DFT results

Formula & Symmetry & System & Method & Remark & Result \\
\hline
Be$_{2}$(BO$_{3}$)F & Pbca & - & r²SCAN & - & density 2.45 g/cm³; energy above competing phases -53 meV/atom; cohesive energy 6.32 eV/atom \\
Cu4TiS4 & I-42m & - & r2SCAN+rVV10 & - & volume 17 Å³ per atom \\
SrMn4(PO4)6 & P21 & - & r2SCAN+U & - & volume 12 Å³ per atom \\
CaCo$_{3}$As$_{8}$O$_{16}$ & P-4b2 & O self-interstitial & r2SCAN+U & - & binding energy of one added O atom 1.15 eV; volume that one added O atom takes up 2.4 Å³; change of the cell's net moment with one O atom added 0.00 μB; size of the change of volume on adding one O atom 2.4 Å³ \\
LiMgCu4 & F-43m & - & PBEsol & - & density 5.84 g/cm³; states at Fermi level 0.35 per eV per atom \\
NaCd$_{2}$ScHf$_{2}$S$_{8}$ & P222$_{1}$ & - & r2SCAN+rVV10 & - & binding energy of a hydrogen-like donor 22.2 meV; orbital radius of a hydrogen-like donor 20.4 Å; static permittivity that screens a point charge 15.9 \\
KCo$_{7}$AlAs$_{24}$ & R3 & - & r²SCAN & - & volume 18 Å³ per atom \\
Mn$_{2}$As$_{2}$O$_{7}$ & C2/c & - & r2SCAN+U & - & calculated least direct gap 2.39 eV; calculated band gap with spin-orbit coupling 2.39 eV \\
LaY2Co & Pnma & - & r²SCAN & - & volume 27 Å³ per atom \\
TlAg$_{3}$CdTiO$_{6}$ & P-6c2 & - & r²SCAN & no self-trapped carrier was found & electron self-trapping energy 0.00 eV \\
Gd$_{8}$AuGa$_{7}$O$_{24}$ & P-1 & - & r²SCAN & the magnetic order is undecided & largest atomic moment 6.87 μB; magnetisation 0.00 T; lead of parallel spins over the best other order -2 meV per magnetic atom \\
Ti7TaC8 & Fm-3m & - & r²SCAN & - & net moment 0.0 μB per atom \\